First-principles data

At the PET-OMat-S (machine-learned potential) level, Sn2Ge6Se6TeS [Imm2] (remark: doubtful: the cell and its end members may not have kept one structure) shows a mixing energy relative to SnGe3Se3Te and SnGe3Se3S in the Amm2 structure of 4.888 meV atom⁻¹.